{"compound": "the gas-phase reaction [AlEtCl2]2 → 2 AlEtCl2", "method": "a collision-limit estimate on CCSD(T)//PBE0-D3(BJ)", "remark": "not checked against measurements", "log10 of the upper limit to the high-pressure-limit rate constant (s⁻¹) at 200 °C": 5.8, "log10 of the upper limit to the high-pressure-limit rate constant (s⁻¹) at 300 °C": 8.3, "log10 of the upper limit to the high-pressure-limit rate constant (s⁻¹) at 400 °C": 10.0}
{"compound": "elementary step SiI3OCH(CH3)2* + * → CH3CH(CH3)O* + SiI3* on Si-terminated TiSi2(111) in the C54 phase", "method": "RPBE//rev-vdW-DF2", "remark": "only an estimate, as no saddle converged", "E_TS relative to the gas-phase reactant [eV]": 1.54}
{"compound": "pristine (001) facet of monoclinic-phase WO3", "system": "ordered monolayer of the phosphonic acid C12H24F3O3P (R-PO(OH)2 → RPO3H* + H*, R = 12,12,12-trifluorododecyl, H* on a surface anion)", "method": "optB88-vdW on rev-vdW-DF2 geometries", "remark": "not checked against measurements; a small difference, which magnifies errors; at one density or more, protons moved, so the layer isn't quite the equation's product", "reaction energy per additional molecule as coverage goes from 1.84 to 3.69 nm⁻² (negative if favourable) [eV]": -3.5}
{"compound": "gaseous CH2CHO", "system": "name: vinoxy radical", "method": "ωB97M-V//ωB97X-D3(BJ)", "remark": "not checked against measurements", "vertical IP [eV]": 10.17, "adiabatic IP (cation undergoes rearrangement) [eV]": 9.04, "vertical electron affinity [eV]": 1.61, "vertical detachment energy of the anion [eV]": 1.90}